Calculated properties

Crystal  Symmetry  System  Functional  Result  observed
monoclinic YScO3  P2/m  -  PBE  cell parameter a 5.802 Å; b-axis lattice constant 3.587 Å; length of lattice vector c 6.067 Å; ρ_calc 4.785 g/cm³; mean nearest-neighbour distance 2.150 Å; β angle of the conventional unit cell 91.57 deg  YScO3 (perovskite, Pnma): density 4.931 g/cm³ (from unit-cell volume)
trigonal GaYN2  P3m1  -  PBE  cell parameter a 3.561 Å; length of lattice vector c 5.516 Å; ρ_calc 5.116 g/cm³; mean nearest-neighbour distance 2.044 Å  -
monoclinic WReSnSe6  Cm  biaxially strained by -1% in the (001) plane  PBE+D3(BJ)  cell parameter a 11.88 Å; b-axis lattice constant 3.146 Å; length of lattice vector c 10.56 Å; ρ_calc 8.425 g/cm³; mean nearest-neighbour distance 2.574 Å; minimum distance from W to its nearest neighbors 2.528 Å  -
orthorhombic HfGeSi2O8  Imm2  at a pressure of 5 GPa  PBEsol  cell parameter a 6.118 Å; b-axis lattice constant 6.342 Å; length of lattice vector c 5.786 Å; ρ_calc 6.439 g/cm³; mean nearest-neighbour distance 1.804 Å; minimum distance from Hf to its nearest neighbors 2.006 Å  -
orthorhombic BaSrTi2O6  Amm2  uniaxial [001] strain of -3%  PBEsol  cell parameter a 7.928 Å; b-axis lattice constant 5.606 Å; length of lattice vector c 5.438 Å; ρ_calc 5.726 g/cm³; mean nearest-neighbour distance 2.093 Å; minimum distance from O to its nearest neighbors 1.928 Å  -
rhombohedral LiCd5O3F5  R3m  biaxially strained by -0.5% in the (0001) plane  PBEsol  cell parameter a 6.663 Å; length of lattice vector c 16.20 Å; ρ_calc 5.694 g/cm³; mean nearest-neighbour distance 2.141 Å; minimum distance from O to its nearest neighbors 2.125 Å; longest O–X distance (X = first-shell neighbor) 2.236 Å  -
orthorhombic Cs3CuCoO4  Cmcm  -  PBE+U  cell parameter a 6.541 Å; b-axis lattice constant 10.32 Å; length of lattice vector c 11.36 Å  -
tetragonal ordered Hf0.8Zr0.2C  I4/mmm  biaxially strained by -0.75% in the (001) plane  PBE  cell parameter a 3.271 Å; length of lattice vector c 23.36 Å; ρ_calc 11.50 g/cm³; mean nearest-neighbour distance 2.313 Å; minimum distance from Zr to its nearest neighbors 2.313 Å; longest Zr–X distance (X = first-shell neighbor) 2.356 Å  -
hexagonal NbVN2  P-6  biaxially strained by -1.5% in the (0001) plane  PBEsol  cell parameter a 4.834 Å; length of lattice vector c 5.523 Å; ρ_calc 7.659 g/cm³; mean nearest-neighbour distance 2.094 Å; minimum distance from Nb to its nearest neighbors 2.138 Å; longest Nb–X distance (X = first-shell neighbor) 2.179 Å  -
trigonal TaWCo4  P-3m1  -  PBE  cell parameter a 4.709 Å; length of lattice vector c 7.698 Å  -
monoclinic Cd3In2GeO8  Cm  biaxially strained by -1% in the (001) plane  PBEsol  cell parameter a 17.91 Å; b-axis lattice constant 3.338 Å; length of lattice vector c 6.323 Å; ρ_calc 6.782 g/cm³; mean nearest-neighbour distance 2.034 Å; minimum distance from O to its nearest neighbors 1.792 Å  -
trigonal Cd5HgSe2Te4  P3m1  -  PBE  cell parameter a 4.586 Å; length of lattice vector c 22.53 Å; ρ_calc 5.790 g/cm³; mean nearest-neighbour distance 2.778 Å  -
TiMoC  I-4m2  -  PBE  cell parameter a 4.267 Å; length of lattice vector c 8.577 Å; ρ_calc 6.628 g/cm³; mean nearest-neighbour distance 2.047 Å; minimum distance from Mo to its nearest neighbors 2.002 Å; longest Mo–X distance (X = first-shell neighbor) 2.138 Å  -
orthorhombic Na3SbAs2Cl2  Fmm2  at a pressure of 3 GPa  PBEsol  cell parameter a 8.989 Å; b-axis lattice constant 11.51 Å; length of lattice vector c 6.636 Å; ρ_calc 3.980 g/cm³; mean nearest-neighbour distance 2.746 Å; minimum distance from Na to its nearest neighbors 2.767 Å  -
triclinic Hf2ZrSi3N8  P1  biaxially strained by +1% in the (010) plane  PBEsol  cell parameter a 5.780 Å; b-axis lattice constant 5.706 Å; length of lattice vector c 5.808 Å; ρ_calc 6.546 g/cm³; mean nearest-neighbour distance 1.807 Å; minimum distance from Zr to its nearest neighbors 1.971 Å  -
monoclinic PdCo2NiO4  P2/m  biaxially strained by -1.5% in the (100) plane  PBE  cell parameter a 4.963 Å; b-axis lattice constant 2.801 Å; length of lattice vector c 5.928 Å; ρ_calc 7.223 g/cm³; mean nearest-neighbour distance 1.875 Å; minimum distance from O to its nearest neighbors 1.849 Å  -
TaCrAlC  P-3m1  at 15 GPa  r2SCAN  cell parameter a 2.918 Å; length of lattice vector c 12.91 Å; ρ_calc 9.491 g/cm³; mean nearest-neighbour distance 2.175 Å; minimum distance from Ta to its nearest neighbors 2.127 Å; longest Ta–X distance (X = first-shell neighbor) 2.127 Å  -
Ba2CuCrF8  Fmmm  -0.75% biaxial strain in the (100) plane  PBE  cell parameter a 8.570 Å; b-axis lattice constant 8.716 Å; length of lattice vector c 11.10 Å; ρ_calc 4.342 g/cm³; mean nearest-neighbour distance 2.071 Å; minimum distance from F to its nearest neighbors 1.937 Å  -
Nb2WMoS8  Pmm2  +2% uniaxial strain along [100]  PBE+D3(BJ)  cell parameter a 3.298 Å; b-axis lattice constant 11.91 Å; length of lattice vector c 5.586 Å; ρ_calc 5.464 g/cm³; mean nearest-neighbour distance 2.420 Å; minimum distance from S to its nearest neighbors 2.404 Å  -
orthorhombic VCr3B3C  Amm2  biaxially strained by -0.8% in the (001) plane  PBEsol  cell parameter a 5.719 Å; b-axis lattice constant 2.911 Å; length of lattice vector c 7.772 Å; ρ_calc 6.453 g/cm³; mean nearest-neighbour distance 1.925 Å; minimum distance from V to its nearest neighbors 2.152 Å  -
cubic HgTe  F-43m  -  PBEsol  cell parameter a 6.517 Å; ρ_calc 7.874 g/cm³; mean nearest-neighbour distance 2.822 Å  a = 6.41 Å (zincblende (B3)), density 8.17 g/cm³
rhombohedral In5Ga2P4As3  R3m  -  PBE  cell parameter a 4.193 Å; length of lattice vector c 72.20 Å; ρ_calc 4.813 g/cm³; mean nearest-neighbour distance 2.546 Å; minimum distance from Ga to its nearest neighbors 2.483 Å; longest Ga–X distance (X = first-shell neighbor) 2.519 Å  -
monoclinic ordered Cd0.5Zn0.5Te  Cm  biaxially strained by -3% in the (001) plane  r2SCAN  cell parameter a 16.07 Å; b-axis lattice constant 4.324 Å; length of lattice vector c 7.873 Å; ρ_calc 5.836 g/cm³; mean nearest-neighbour distance 2.677 Å; minimum distance from Cd to its nearest neighbors 2.780 Å  -
Ho2EuWB7  Cmcm  -  PBE+U  cell parameter a 3.449 Å; b-axis lattice constant 16.01 Å; length of lattice vector c 9.634 Å  -